Calculated properties

Crystal, Case, Method, Remark, Quadrupole coupling C_Q of ¹¹⁵In [MHz], Field-gradient asymmetry η
"InGaZnO4 (amorphous, low density, 4.75 g/cm³)", "In atom (bonded to 5 O; 3.91 Å from the defect) at an O vacancy holding one H (charge +1; as H on metal; the missing O was bonded to 2 In and 1 Ga; nearest metals Ga at 1.9 Å, In at 2.1 Å, In at 2.5 Å, Ga at 3.3 Å and In at 3.7 Å)", r²SCAN, "such values missed their lab check, which had only other elements; a learned potential made the glass; the sign means little, as η is near 1", -229, 0.90